Simulation summary

## Mn6SbO12 [P-1]
hybrid DFT (HSE06) results
energy of formation: -1.67 eV per atom

## Ba9Cu2Zn4O14 [C2/m]
hybrid DFT (HSE06) results
energy of formation: -2.12 eV per atom

## Bi6Zn2Ru8O27 [C2]
DFT (r2SCAN) results
energy of formation: -1.22 eV per atom

## LiSr4B3N6 [Im-3m]
DFT (r2SCAN) results
energy of formation: -1.28 eV per atom

## Mn2GaGe [I4mm]
DFT (r2SCAN) results
energy of formation: -0.11 eV per atom

## GeIrO4 [Cmmm]
DFT (r2SCAN) results
energy of formation: -1.28 eV per atom

## Li5TaO5 [C2/m]
DFT (r2SCAN) results
energy of formation: -2.53 eV per atom

## Ru2Si [Pnma]
DFT (r2SCAN) results
energy of formation: -0.40 eV per atom

## LaMg2Cu2 [C2/m]
DFT (r2SCAN) results
energy of formation: -0.15 eV per atom

## BiSc(BO3)2 [R-3]
r2SCAN+rVV10 results
energy of formation: -2.68 eV per atom

## Ca2Si5N8 [Cc]
r2SCAN+rVV10 results
energy of formation: -1.47 eV per atom

## BaNi2P2 [I4/mmm]
DFT (r2SCAN) results
energy of formation: -0.89 eV per atom

## shandite-type Ni3Sn2S2 [R-3m]
DFT (r2SCAN) results
energy of formation: -0.39 eV per atom

## TmCrF6 [Fm-3m]
r2SCAN+U results
energy of formation: -3.77 eV per atom

## Li2Ca2Ta3O10 [I4/mmm]
DFT (r2SCAN) results
energy of formation: -3.04 eV per atom

## CaCrF6 [R-3]
hybrid DFT (HSE06) results
energy of formation: -3.20 eV per atom

## LaNb4O6 [P4/mmm]
DFT (r2SCAN) results
energy of formation: -2.64 eV per atom

## Li3Ni4SbO8 [C2/m]
hybrid DFT (HSE06) results
energy of formation: -1.67 eV per atom

## CoTi2S4 [C2/m]
DFT (r2SCAN) results
energy of formation: -1.34 eV per atom

## FeNiPt6 [P4/mmm]
DFT (r2SCAN) results
energy of formation: -0.20 eV per atom

## Ag2CdSiSe3S [Cm]
DFT (r2SCAN) results
energy of formation: -0.47 eV per atom

## spinel CoCr2O4
r2SCAN+U results
energy of formation: -2.13 eV per atom
observed: formation enthalpy -1438 kJ/mol (298 K)

## Mn3Pd5 [Cmmm]
DFT (r2SCAN) results
energy of formation: -0.48 eV per atom

## SrMn7O12 [Im-3]
DFT (r2SCAN) results
energy of formation: -2.23 eV per atom

## Bi4InTe7 [P-3m1]
r2SCAN+rVV10 results
energy of formation: -0.28 eV per atom

## CsAsO3 [Pbcm]
hybrid DFT (HSE06) results
energy of formation: -1.56 eV per atom

## CaRu2Ga2B [P4/mmm]
DFT (r2SCAN) results
energy of formation: -0.54 eV per atom

## Ni3Fe2(SeO3)6·2H2O [P-1]
r2SCAN+U+rVV10 results
energy of formation: -1.13 eV per atom

## LiCo4As12 [Im-3]
DFT (r2SCAN) results
energy of formation: -0.29 eV per atom

## Ba5Pt2O9 [P321]
hybrid DFT (HSE06) results
energy of formation: -2.00 eV per atom

## Mn3Os5 [Cmmm]
DFT (r2SCAN) results
energy of formation: 0.02 eV per atom

## Ti4O5 [I4/m]
DFT (r2SCAN) results
energy of formation: -2.95 eV per atom